Ag₂TiGeO₅ (No. 36) | r2SCAN | DOS effective mass md* of the conduction band 0.45 m_0 | effective conduction band density of states (300 K) 7.6e+18 cm^-3 | ΔE to next CB 0.98 eV | mh 2.6 m_0 | valence band DOS mass 5.0 m_0 | effective density of states at the valence band edge at 300 K 2.8e+20 cm^-3